Calculated properties

Calculations on Sn3Sc10Te3 in P-62m with DFT-r2SCAN yield a K0 of 74 GPa. With DFT-r2SCAN, we obtain for Pt12ZnO16 in Fm-3 a K0 of 235 GPa. Calculations on SnInSr4N2 in Amm2 with r2SCAN+rVV10 yield a K0 of 45 GPa. With DFT-r2SCAN, we obtain for ZnNbTi4 in C2/m a K0 of 120 GPa. With DFT-r2SCAN, we obtain for zinc chromate in Cmcm a K0 of 80 GPa. Calculations on Ga4Ca3 in Immm with DFT-r2SCAN yield a K0 of 39 GPa. Calculations on CuPtPdTi in I-4m2 with DFT-r2SCAN yield a K0 of 206 GPa. Calculations on Ti4CrSb2 in I4/mcm with DFT-r2SCAN yield a K0 of 77 GPa. Calculations on nickel pyrovanadate in P21/c with r2SCAN+U yield a K0 of 116 GPa. With DFT-r2SCAN, we obtain for NbLa2O5 in I4/m a K0 of 129 GPa. With r2SCAN+rVV10, we obtain for Y8SiAs3Te4 in R-3m a K0 of 73 GPa. With r2SCAN+U, we obtain for FeMnBaF7 in P21/c a K0 of 58 GPa. Calculations on Hf4RhPd in Cmmm with DFT-r2SCAN yield a K0 of 151 GPa. Calculations on ZnPd2Sc in Fm-3m with DFT-r2SCAN yield a K0 of 136 GPa. Calculations on FeCrTa2 in P4/mmm with DFT-r2SCAN yield a K0 of 228 GPa. With DFT-r2SCAN, we obtain for L10 NiCu in P4/mmm a K0 of 193 GPa.